DFT results

Crystal; Space group; Case; Method; Result
GeSiO4; P21; +2% biaxial strain in the (001) plane; PET-MAD-S 1.6 (machine-learned potential); "E_strain 1.759 meV atom⁻¹; mean in-plane stress (negative in compression) 0.983 GPa"
wurtzite AlP; -; +2% uniaxial deformation along [1-100], cell otherwise fixed; BLYP; "E_strain 3.758 meV atom⁻¹; uniaxial tensile stress (negative in compression) 2.681 GPa"